Simulation summary

## substrate-free HfO2 film 6 cation layers thick, cut parallel to the (001) plane of the tetragonal P42/nmc crystal, 2 O removed from each face of the 25 Å² slab cell with 2 F added for each one, indexed using cell edges of 3.6, 3.6 and 5.2 Å
r2SCAN+rVV10 results
remark: not checked against measurements; it may have no barrier to the lower form; only metastable
cation layer 1 effective coordination number (layers numbered from the surface, mean of top and bottom): 6.6
cation layer 2 effective coordination number (layers numbered from the surface, mean of top and bottom): 7.2
cation layer 3 effective coordination number (layers numbered from the surface, mean of top and bottom): 7.1

## a free-standing (100) film of 8 cation layers cut from tetragonal (P42/nmc) Hf0.5Zr0.5O2, indexed on a 3.6 × 3.6 × 5.2 Å cell, Hf and Zr in alternate planes, 2×1 cell, bare
r2SCAN+rVV10 results
remark: not checked against measurements; it may have no barrier to the lower form; only metastable
CN_eff (cation layer 1 from the higher-E_vac side): 4.3
CN_eff (cation layer 2 from the higher-E_vac side): 6.4
CN_eff (cation layer 3 from the higher-E_vac side): 6.5
CN_eff (cation layer 4 from the higher-E_vac side): 6.5
CN_eff (cation layer 5 from the higher-E_vac side): 6.5
CN_eff (cation layer 6 from the higher-E_vac side): 6.9

## free-standing ZrO2 slab (parent phase: antipolar orthorhombic Pbca, orientation: (211), cation layers: 2), indices defined for lattice constants 10.1, 5.3, 5.1 Å, nothing adsorbed
r2SCAN+rVV10 results
remark: not checked against measurements; it may have no barrier to the lower form; only metastable
cation layer 1 effective coordination number (layers numbered from the surface, mean of top and bottom): 5.6